First-principles data

When C3H3Cu3I3N3 (Pnma) is calculated with r2SCAN+rVV10, the mean Bader basin volume (Cu) is 15.6 Å³, the mean Bader basin volume (C) is 7.8 Å³, the mean Bader basin volume (N) is 13.6 Å³, the mean Bader basin volume (H) is 6.1 Å³ and the mean Bader basin volume (I) is 42.6 Å³.
When K3Cd4F12 (Im-3) is calculated with r2SCAN meta-GGA, the colour CIELAB (L*) is 5, the colour CIELAB (a*) is 7, the colour CIELAB (b*) is -14 and the colour CIELAB (C*) is 15.
When NH4V3O8 (P21/m) is calculated with r2SCAN+rVV10 shifted to the HSE06 gap, the onset of direct absorption at 1 per μm is 3.61 eV, the calculated onset above band gap is 0.16 eV, the onset of direct absorption at 10 per μm is 3.72 eV, the direct absorption at 589 nm is 0.00 per μm and the efficiency of an ideal solar cell 0.5 μm thick by direct absorption is 0.8 %.
We ran HSE06 hybrid DFT on Rb3SrCr2Cl9 (P-3m1) and found that its calculated band gap is 1.8 eV.
When antimony-121 Mössbauer spectra of Tl3YSb2S6 (C2/m) is calculated with r2SCAN+rVV10, the isomer shift against InSb (Sb) is -8.53 mm/s, the quadrupole coupling (Sb) is 0.32 mm/s, the field gradient Vzz (Sb) is -0.74 ×10²¹ V/m² and the field gradient's asymmetry (Sb) is 0.17.
We ran r2SCAN+rVV10 shifted to the HSE06 gap on C8H14N6S2Zn (P-1) and found that its refractive index at long wavelengths is 1.96, its electronic permittivity is 3.84, its refractive index at 589 nm is 2.19, its birefringence at long wavelengths is 0.591, its birefringence at 589 nm is 1.019 and its onset of direct absorption at 1 per μm is 2.66 eV.
We ran r2SCAN+rVV10 on PaHBr2 (P63/mmc) and found that its electrons per atom (filled shells, Pa 6d) is 2.1, its band centre from the Fermi level (filled shells, Pa 6d) is -5.22 eV, its electrons per atom (filled shells, Pa 5f) is 2.0, its band centre from the Fermi level (filled shells, Pa 5f) is -1.11 eV, its electrons per atom (filled shells, H 1s) is 1.0 and its band centre from the Fermi level (filled shells, H 1s) is -5.51 eV.
When antimony-121 Mössbauer spectra of CrTi3Sb2(PO4)6 (P1) is calculated with r2SCAN meta-GGA, the mean isomer shift against InSb is -6.97 mm/s.
When Ca4Ag3Au (P4/mmm) is calculated with r2SCAN meta-GGA, the resistivity times mean free path along worst axis is 10.5 ×10⁻¹⁶ Ω m².
We ran r2SCAN meta-GGA on Ba2YVO6 (Fm-3m) and found that its distance to the next valence band is 0.00 eV.
We ran r2SCAN meta-GGA on AlCr3VSe8 (R3m) and found that its mean Bader charge (Al) is 2.20 e, its mean Bader charge (Cr) is 1.25 e, its mean Bader charge (V) is 1.42 e and its mean Bader charge (Se) is -0.92 e.
When BaZnAm2O5 (I4/mcm) is calculated with r2SCAN meta-GGA, the mean Bader charge (Ba) is 1.55 e, the mean Bader charge (Zn) is 1.21 e, the mean Bader charge (Am) is 2.00 e and the mean Bader charge (O) is -1.35 e.
When Sr2La6Cu3TiO16 (Cmmm) is calculated with r2SCAN meta-GGA, the distance to the next valence band of its spin is 0.00 eV.
We ran r2SCAN meta-GGA on SrAuZnGe2 (I-4m2) and found that its electrons per atom (filled shells, Au 5d) is 9.7, its band centre from the Fermi level (filled shells, Au 5d) is -5.17 eV, its electrons per atom (filled shells, Zn 3d) is 10, its band centre from the Fermi level (filled shells, Zn 3d) is -7.76 eV, its electrons per atom (filled shells, Ge 4s) is 1.6 and its band centre from the Fermi level (filled shells, Ge 4s) is -8.90 eV.
When CaMg9Au2 (I41/amd) is calculated with r2SCAN meta-GGA, the calculated band gap with spin-orbit coupling is 0.00 eV.
When RbBeP (C2/m) is calculated with HSE06 hybrid DFT, the calculated least direct gap is 2.80 eV and the calculated band gap with spin-orbit coupling is 2.71 eV.
When BaYBS4 (P21/m) is calculated with r2SCAN shifted to the HSE06 gap, the onset of direct absorption at 1 per μm is 3.41 eV, the calculated onset above band gap is 0.65 eV, the onset of direct absorption at 10 per μm is 4.21 eV, the direct absorption at 589 nm is 0.00 per μm and the efficiency of an ideal solar cell 0.5 μm thick by direct absorption is 1.6 %.
We ran r2SCAN meta-GGA on Sr2ZnGa (Fm-3m) and found that its volume is 29 Å³ per atom.
When Ba3(BO3)2 (R-3c) is calculated with r2SCAN meta-GGA, the density is 4.98 g/cm³.
We ran r2SCAN meta-GGA on LaPtSnSi (P21/m) and found that its resistivity times mean free path along worst axis is 33.2 ×10⁻¹⁶ Ω m².
When HfTiS4 (C2/m) is calculated with r2SCAN+rVV10, the elastic constant (C11) is 43.3 GPa, the elastic constant (C12) is 11.1 GPa, the elastic constant (C13) is 32.4 GPa, the elastic constant (C22) is 154 GPa, the elastic constant (C23) is 28.0 GPa and the elastic constant (C33) is 104 GPa.
When Tl2UBr4F2 (C2/m) is calculated with r2SCAN+U, the effective density of valence states at 300 K is 1.9e+20 per cm³, the distance to the next valence band of its spin is 0.15 eV and the distance to the valence top of the other spin is 1.02 eV.
When RbOsCl2F6 (Pmmn) is calculated with r2SCAN+rVV10 shifted to the HSE06 gap, the onset of direct absorption at 1 per μm is 3.81 eV, the calculated onset above band gap is 0.18 eV, the onset of direct absorption at 10 per μm is 6.44 eV, the direct absorption at 589 nm is 0.00 per μm and the efficiency of an ideal solar cell 0.5 μm thick by direct absorption is 0.3 %.
We ran r2SCAN meta-GGA on ruthenium-99 Mössbauer spectra of Ta2RuPd6 (C2/m) and found that its isomer shift against Ru metal (Ru) is -0.12 mm/s, its quadrupole coupling (Ru) is -0.61 mm/s, its field gradient Vzz (Ru) is -7.90 ×10²¹ V/m² and its field gradient's asymmetry (Ru) is 0.16.
We ran r2SCAN meta-GGA on LaZrIr2Zn (I-4m2) and found that its calculated band gap is 0.0 eV.
When RhGe2 (C2/m) is calculated with r2SCAN meta-GGA, the states at the Fermi level is 0.27 per eV per atom.
We ran r2SCAN meta-GGA on Ca2Ir2Zn3Al (Cm) and found that its mean Bader basin volume (Ca) is 14.2 Å³, its mean Bader basin volume (Ir) is 29.8 Å³, its mean Bader basin volume (Zn) is 18.3 Å³ and its mean Bader basin volume (Al) is 11.7 Å³.
When La2Pt4GeSb3 (P-4m2) is calculated with r2SCAN meta-GGA, the mean Bader basin volume (La) is 22.5 Å³, the mean Bader basin volume (Pt) is 23.8 Å³, the mean Bader basin volume (Ge) is 17.4 Å³ and the mean Bader basin volume (Sb) is 21.0 Å³.
We ran r2SCAN meta-GGA on Fe2Co2Al (R-3m) and found that its net magnetic moment is 1.7 μB per atom.
We ran r2SCAN+U on Cu3Ti2Nb2O12 (C2/m) and found that its formation energy is -2.4 eV per atom.
When Rb3P6N11 (P4132) is calculated with r2SCAN meta-GGA, the nearest neighbours (P–N) is 1.59 Å and the nearest neighbours (Rb–N) is 2.89 Å.
When Zr2N2Se (P63/mmc) is calculated with r2SCAN meta-GGA, the electrons per atom (filled shells, Zr 4d) is 2.1, the band centre from the valence band top (filled shells, Zr 4d) is -3.73 eV, the electrons per atom (filled shells, N 2p) is 4.1, the band centre from the valence band top (filled shells, N 2p) is -3.36 eV, the electrons per atom (filled shells, Se 4p) is 4.7 and the band centre from the valence band top (filled shells, Se 4p) is -2.79 eV.